First-principles data

orthorhombic Pt5Pd5Y2 (Pmmm) / DFT-r2SCAN / interband ε2 at 0.5 eV 71 / interband ε2 at 0.75 eV 39 / interband ε2 at 1 eV 42 / interband ε2 at 1.25 eV 38 / interband ε2 at 1.5 eV 33 / interband ε2 at 2 eV 19
Y7Pd2Zn (P4/mbm) / DFT-r2SCAN / Vzz at the Pd nucleus 8.42 ×10²¹ V/m² / electric field gradient asymmetry η at the palladium nucleus 0.24 / absolute value of eQV_zz/h at the palladium nucleus 134 MHz / frequency of the uppermost Pd NQR line 39.9 MHz / Vzz at the Zn nucleus 0.13 ×10²¹ V/m² / electric field gradient asymmetry η at the zinc nucleus 0.00
Ta2Co3Ga (P63/mmc) / DFT-r2SCAN / formation energy per atom -0.21 eV/atom
monoclinic RhNb2Ti8 (C2/m) / DFT-r2SCAN / ρλ along the worst axis 24.6 ×10⁻¹⁶ Ω m²